a near-interface Ga dangling bond backed by three N, HfO<sub>2</sub> on GaN(0001) (0.7 Å into the GaN from interface 1, the Ga face, (0001), of GaN against HfO2, total charge 0, reaction: Ga• + NH3 → Ga-NH2 + H) was studied in DFT-HSE06 (remark: one path at one site in one model; the released atom ends up bonded, not free; the path may cross electronic states; an end point may not be fully relaxed; may include a change elsewhere in the stack; more than one step, with one saddle converged; not checked against measurements), where its transition-state energy relative to the isolated neutral dangling bond and gas-phase NH<sub>3</sub> equals 1.20 eV.